Computed values

Crystal  Space group  System  Functional  Remark  Result
monoclinic MgZn2Cl6  No. 12  -2.25% equibiaxial strain in (001), other strain components zero  vdW-DF-cx  doubtful  orientationally averaged effective hole mass (harmonic average) 1.080 m0
chalcopyrite AgAlS2  -  shear strain of +4.5% between the [110] and [001] directions  PBEsol+D3(BJ)  doubtful  orientationally averaged effective hole mass (harmonic average) 1.221 m0
tetragonal Ti4N2O5  No. 108  fixed Zr4N2O5 cell  r2SCAN meta-GGA  -  orientationally averaged effective hole mass (harmonic average) 1.733 m0
tetragonal BiTaO4  No. 141  -  LAK  -  orientationally averaged effective hole mass (harmonic average) 0.817 m0
rhombohedral Cu3VS3Te  No. 160  -  r2SCAN meta-GGA  -  orientationally averaged effective hole mass (harmonic average) 0.591 m0; G_Hill 26.44 GPa; VRH Young's modulus 66.00 GPa; C11 74.82 GPa; C12 23.38 GPa
AgIn2Cl7  R-3m  -  r2SCAN meta-GGA  doubtful  orientationally averaged effective hole mass (harmonic average) 2.802 m0
LaAgTiO4  P4/nmm  at 12 GPa  r2SCAN meta-GGA  -  orientationally averaged effective hole mass (harmonic average) 1.141 m0
rhombohedral SrCu6F8  No. 148  -  r2SCAN meta-GGA  doubtful  orientationally averaged effective hole mass (harmonic average) 5.452 m0
rhombohedral Ga4TeSe3  No. 160  -  rev-vdW-DF2  -  orientationally averaged effective hole mass (harmonic average) 0.172 m0; relative energy E_rel (reference: Pm ordering) -3.929 meV atom⁻¹
tetragonal Rb2CuBr7  No. 139  -  GGA-PBEsol  doubtful  orientationally averaged effective hole mass (harmonic average) 0.912 m0
triclinic C16H11BrO  No. 1  -  rVV10  -  orientationally averaged effective hole mass (harmonic average) 2.473 m0
triclinic CH3N3O2Se  No. 2  -  HISS  doubtful  orientationally averaged effective hole mass (harmonic average) 3.489 m0
monoclinic P4S9  No. 14  +1% [100] uniaxial strain  rVV10  -  orientationally averaged effective hole mass (harmonic average) 3.382 m0; strain energy per atom 0.077 meV atom⁻¹; uniaxial stress (tension positive) 0.111 GPa
CsLaS2  R-3m  +1.6% biaxial strain in the (11-20) plane  GGA-PBEsol  doubtful  orientationally averaged effective hole mass (harmonic average) 0.794 m0
tetragonal MgSn3O4  No. 99  pressurized to 2 GPa  revTPSS  -  orientationally averaged effective hole mass (harmonic average) 0.959 m0
monoclinic UCd2O5  No. 15  -  r2SCAN+D3(BJ)  -  orientationally averaged effective hole mass (harmonic average) 2.286 m0
rhombohedral Na2AgTlF6  No. 146  -  GLLB-SC  doubtful  orientationally averaged effective hole mass (harmonic average) 5.391 m0
orthorhombic Ga2AlAs3  No. 36  -  r2SCAN meta-GGA  -  orientationally averaged effective hole mass (harmonic average) 0.205 m0
tetragonal Ca3Sc2O6  No. 139  -  GGA-PBEsol  -  orientationally averaged effective hole mass (harmonic average) 1.212 m0
monoclinic Ba2Si3O8  No. 4  -1.5% (001) biaxial strain  r2SCAN+D3(BJ)-ATM  doubtful  orientationally averaged effective hole mass (harmonic average) 5.348 m0
CO  Pnma  at 1 GPa  HSE06+D3  doubtful  orientationally averaged effective hole mass (harmonic average) 4.147 m0
Cs3NbO4  Imm2  +1.5% biaxial strain in the (001) plane, other dimensions held  GGA-PBEsol  doubtful  orientationally averaged effective hole mass (harmonic average) 5.769 m0
SrTiV2O8  P-3  on the lattice of SrGeV2O8  GGA-PBEsol  -  orientationally averaged effective hole mass (harmonic average) 3.779 m0
rhombohedral Sc3Y2Ga2N7  No. 160  -  EV93  -  orientationally averaged effective hole mass (harmonic average) 0.576 m0